Calculated properties

According to rev-vdW-DF2, the dissociation step *Hf(NH3)Cl → *HfCl + *NH3 on the (100) facet of HfN terminated by both Hf and N (remark: the saddle is mainly another motion than the bond's breaking) has a Hf-N distance in the transition state (breaking bond) of 2.38 Å, a magnitude of the transition state's imaginary frequency (rigid slab) of 44 cm-1, a net Bader charge on the adsorbate in the transition state of 0.25 e and a zero-point correction to the forward barrier of -0.01 eV.